Calculated properties

compound; system; theory; remark; peak total electron-impact ionization cross section [Å²]; electron energy at the peak of the ionization cross section [eV]
gaseous ReO2Cl; name: chlorodioxorhenium; binary-encounter-Bethe (BEB) theory on G0W0 levels//ωB97X-D3(BJ); not checked against measurements; 10.7; 83